Computed values

## Sc2GeTe4 [C2/m], electrons
r2SCAN + SOC results
remark: The undoped crystal's own electrons and holes change the coefficient by 10 μV/K or more up to 10¹⁹ per cm³ at 600 K and up to 10²⁰ at 900 K, and the second set's often at heavier doping and lower temperature too. Those values hang on the gap, and on giving electrons and holes the same relaxation time. r2SCAN usually makes a gap too narrow. HSE06 gives these bands a gap of 0.66 eV
Seebeck coefficient (1e+18 cm⁻³ doping, 600 K): -204 μV K⁻¹
Seebeck coefficient (1e+19 cm⁻³ doping, 600 K): -378 μV K⁻¹
Seebeck coefficient (1e+20 cm⁻³ doping, 600 K): -225 μV K⁻¹
Seebeck coefficient (1e+21 cm⁻³ doping, 600 K): -71 μV K⁻¹

## BeCN₂ [I-4m2, no. 119], conduction-band electrons
r2SCAN + SOC results
Seebeck coefficient (1e+18 cm⁻³ doping, 300 K): -558 μV K⁻¹
Seebeck coefficient (1e+19 cm⁻³ doping, 300 K): -361 μV K⁻¹
Seebeck coefficient (1e+20 cm⁻³ doping, 300 K): -175 μV K⁻¹
Seebeck coefficient (1e+21 cm⁻³ doping, 300 K): -55 μV K⁻¹

## RbFe(SeO3)(SeO4) [R-3m]
r2SCAN+U results
B: 22 GPa

## Cu2NiGeO4 [P2/m]
r2SCAN+U results
rms vibrational amplitude of Cu in the a direction at 298 K: 0.115 Å
root-mean-square displacement of copper atoms along b at 298 K: 0.113 Å
root mean square atomic displacement (Cu, ∥ c, 298 K): 0.067 Å
rms vibrational amplitude of Ni in the a direction at 298 K: 0.058 Å
root-mean-square displacement of nickel atoms along b at 298 K: 0.062 Å
root mean square atomic displacement (Ni, ∥ c, 298 K): 0.071 Å

## B2SO6 [Ibam], at 600 K
DFT (r2SCAN) results
lattice thermal conductivity κL: 4.6 W/m-K
phonon thermal conductivity of the isotopically pure crystal: 4.6 W/m-K
κ_lat (grain size 100 nm): 4.2 W/m-K
thermal diffusivity due to phonons: 1.3 mm²/s
volumetric heat capacity at constant volume: 3.44 MJ/(m³ K)
anharmonic phonon line width in % of frequency (heat-capacity-weighted average): 7.8

## antiperovskite BiCa₃N [Pm-3m, no. 221]
DFT (r2SCAN) results
average on-site harmonic force constant for calcium: 86 N/m
average on-site harmonic force constant for bismuth: 70 N/m
average on-site harmonic force constant for nitrogen: 111 N/m

## MgO₆V₂ [C2/m, no. 12], T/K = 300
DFT (r2SCAN) results
median group velocity of heat-carrying phonons along the direction of highest thermal conductivity: 2.7 km s⁻¹
median relaxation time τ of the heat carriers in the direction of maximum thermal conductivity: 0.85 ps

## Ca3N2 [C2/m], at 300 K
DFT (r2SCAN) results
intragrain lattice thermal conductivity along a for a grain size of 100 nm: 2.7 W/m-K
phonon thermal conductivity in the b direction inside one 100 nm grain: 3.0 W/m-K
grain-interior phonon thermal conductivity parallel to c at 100 nm grain size: 2.2 W/m-K

## GeNbRh [F-43m, no. 216], T/K = 600
DFT (r2SCAN) results
median mean free path of heat-carrying phonons: 32 nm
median speed of heat-carrying phonons: 2.8 km s⁻¹
τ_median of heat-conducting phonons: 8.7 ps

## AgZn2AlTe4 [I-42m]
DFT (r2SCAN) results
powder SHG coefficient: 45.3 pm/V
largest second-harmonic generation d coefficient for all-parallel polarisations: 61.9 pm/V
Miller coefficient: 0.143 pm/V

## HoNaSe₂ [R-3m, no. 166]
r2SCAN+rVV10 results
average on-site harmonic force constant for sodium: 32 N/m
average on-site harmonic force constant for holmium: 127 N/m
average on-site harmonic force constant for selenium: 96 N/m

## BaNb2O4 [Pbcm], electrons
r2SCAN + SOC results
remark: The undoped crystal's own electrons and holes change the coefficient by 10 μV/K or more up to 10¹⁸ per cm³ at 900 K, and the second set's often at heavier doping and lower temperature too. Those values hang on the gap, and on giving electrons and holes the same relaxation time. r2SCAN usually makes a gap too narrow. HSE06 gives these bands a gap of 1.46 eV
Seebeck coefficient (1e+18 cm⁻³ doping, 600 K): -734 μV K⁻¹
Seebeck coefficient (1e+19 cm⁻³ doping, 600 K): -537 μV K⁻¹
Seebeck coefficient (1e+20 cm⁻³ doping, 600 K): -339 μV K⁻¹
Seebeck coefficient (1e+21 cm⁻³ doping, 600 K): -147 μV K⁻¹

## AgCuIn₂S₄ [I-4, no. 82]
DFT (r2SCAN) results
electronic part of the relative permittivity (εel): 8.18
ionic contribution to the dielectric constant: 3.02
index of refraction: 2.86
birefringence: 0.001
sub-bandgap reflectance: 0.232
high-frequency polarizability α∞: 30.7 Å³ per formula unit

## HgK₂Rb₂Sb₂ [R-3m, no. 166]
r2SCAN+rVV10 results
average on-site harmonic force constant for rubidium: 22 N/m
average on-site harmonic force constant for potassium: 21 N/m
average on-site harmonic force constant for mercury: 90 N/m
average on-site harmonic force constant for antimony: 70 N/m

## ZrTe4 [P4/mcc]
PBEsol + SOC results
resistivity temperature coefficient α at room temperature: 0.35 % per K
77 K resistivity: 13 μΩ-cm
8 nm wire resistivity at room temperature along the best of three axes: 87 μΩ-cm
current-weighted electron mean free path at room temperature: 7.9 nm
Drude relaxation time at room temperature: 14 fs
κe (Wiedemann–Franz, 300 K): 11 W/m-K

## BaBe₄Li₂O₆ [P4/ncc, no. 130], T/K = 600
DFT (r2SCAN) results
intragrain lattice thermal conductivity along a for a grain size of 100 nm: 2.8 W/m-K
phonon thermal conductivity in the b direction inside one 100 nm grain: 2.8 W/m-K
grain-interior phonon thermal conductivity parallel to c at 100 nm grain size: 2.8 W/m-K

## Mg3CdO4 [Pmmm]
DFT (r2SCAN) results
static dielectric constant ε0: 16.2

## C₈H₁₈Cl₄Si₂ [P-1, no. 2]
r2SCAN+rVV10 results
average on-site harmonic force constant for silicon: 365 N/m
average on-site harmonic force constant for carbon: 765 N/m
average on-site harmonic force constant for hydrogen: 222 N/m
average on-site harmonic force constant for chlorine: 107 N/m

## MoO₈V₂ [C2/m, no. 12], holes in the valence band
r2SCAN + SOC results
remark: The undoped crystal's own electrons and holes change the coefficient by 10 μV/K or more up to 10²⁰ per cm³ at 300 K, up to 10²¹ at 600 K and up to 10²¹ at 900 K, and the second set's often at heavier doping and lower temperature too. Those values, of which some even have their sign reversed, hang on the gap, and on giving electrons and holes the same relaxation time. r2SCAN usually makes a gap too narrow. HSE06 gives these bands a gap of 0.82 eV
Seebeck coefficient (1e+18 cm⁻³ doping, 300 K): -181 μV K⁻¹
Seebeck coefficient (1e+19 cm⁻³ doping, 300 K): -109 μV K⁻¹
Seebeck coefficient (1e+20 cm⁻³ doping, 300 K): 240 μV K⁻¹
Seebeck coefficient (1e+21 cm⁻³ doping, 300 K): 129 μV K⁻¹

## F₂H₅InN₂ [P2₁/c, no. 14]
r2SCAN and r2SCAN+rVV10 results
electronic part of the relative permittivity (εel): 2.61
ionic contribution to the dielectric constant: 3.20
index of refraction: 1.62
birefringence: 0.049
sub-bandgap reflectance: 0.055
high-frequency polarizability α∞: 7.30 Å³ per formula unit

## B₅LaO₁₀Zn [P2₁/c, no. 14]
DFT (r2SCAN) results
average energy of the polar longitudinal-optic modes: 69 meV

## MnO₆PtSn [P4₂nm, no. 102]
r2SCAN+U results
remark: without LO-TO splitting
highest phonon wavenumber at q = 0 (without LO–TO splitting): 779 cm-1

## AlCr₃Se₈Zn₂ [R-3m, no. 166], T/K = 600
DFT (r2SCAN) results
lattice thermal conductivity κL: 5.4 W/m-K
phonon thermal conductivity of the isotopically pure crystal: 5.5 W/m-K
κ_lat (grain size 100 nm): 3.3 W/m-K
thermal diffusivity due to phonons: 2.8 mm²/s
volumetric heat capacity at constant volume: 1.94 MJ/(m³ K)
anharmonic phonon line width in % of frequency (heat-capacity-weighted average): 2.0

## CaF₆Ir [R-3, no. 148]
DFT (r2SCAN) results
remark: without LO-TO splitting
highest phonon wavenumber at q = 0 (without LO–TO splitting): 634 cm-1

## Al₂Te₅ [Cmc2₁, no. 36]
hybrid DFT (HSE06) results
electronic part of the relative permittivity (εel): 10.4
index of refraction: 3.23
birefringence: 1.159
sub-bandgap reflectance: 0.278
high-frequency polarizability α∞: 41.7 Å³ per formula unit

## ZnPd2PtO6 [Cmmm]
DFT (r2SCAN) results
phonon band center: 381 cm-1
Debye temperature from the mean phonon frequency: 731 K
widest gap in the phonon density of states: 0 cm-1
zero-point energy: 70.9 meV atom⁻¹
constant-volume specific heat capacity at 298 K: 0.324 kJ/(kg K)

## BaAu2SnS4 [C2221]
HSE06 + SOC results
Sa (undoped, 900 K): -332 μV K⁻¹
undoped b-axis Seebeck coefficient at 900 K: 132 μV K⁻¹
Seebeck coefficient along c at zero doping and T = 900 K: 107 μV K⁻¹

## gray Se
r2SCAN+rVV10 and r2SCAN results
wavenumber of the most intense Raman band: 222 cm-1
% of total integrated Raman intensity in the dominant peak: 45
absolute Raman efficiency of the dominant peak: 37000 ×10⁻⁹ per cm per sr
total Raman scattering efficiency S: 83000 ×10⁻⁹ per cm per sr
average electronic permittivity εel: 10.70
experiment: electronic permittivity 6.6 (in the basal plane, crystalline, infrared)

## BaF₇GaMn [C2/c, no. 15]
r2SCAN+U results
calculated Eg: 4.12 eV

## CdMgTe₂ [I-42d, no. 122], conduction-band electrons
r2SCAN + SOC results
peak thermoelectric power factor per relaxation time at 900 K for a thermopower magnitude of 100 μV/K or more: 7.7 ×10¹⁰ W/(m K² s)

## Bi4MgO9 [P2/c]
DFT (r2SCAN) results
F_vib(50 K): 55 meV atom⁻¹
F_vib(100 K): 52 meV atom⁻¹
F_vib(200 K): 39 meV atom⁻¹
F_vib(298 K): 18 meV atom⁻¹
F_vib(600 K): -86 meV atom⁻¹
F_vib(1000 K): -280 meV atom⁻¹

## Al₂Mg₃Se₆ [R3, no. 146]
r2SCAN+rVV10 and r2SCAN results
remark: signs depend on the cell's orientation
piezoelectric constant d11: -1.8 pC/N
piezoelectric constant d14: 0.9 pC/N
piezoelectric constant d15: -10.4 pC/N
piezoelectric constant d22: 0.2 pC/N
piezoelectric constant d31: -3.5 pC/N
piezoelectric constant d33: 4.7 pC/N